surface step SiF3CH3(ads) → SiF2CH3(ads) + F(ads) on CsCl-structured RuSi(110) with mixed Ru/Si termination / harmonic transition-state theory on rev-vdW-DF2 (remark: this method missed its lab check on barriers) / log10 of the forward rate constant in s⁻¹ (200 °C): 0.4 / log10 of the forward rate constant in s⁻¹ (300 °C): 2.4 / log10 of the forward rate constant in s⁻¹ (400 °C): 3.8 / log10 of the backward rate constant in s⁻¹ (300 °C, per site at unit coverages): 2.9 / log10 of the reaction probability per collision from the gas (300 °C): -10.9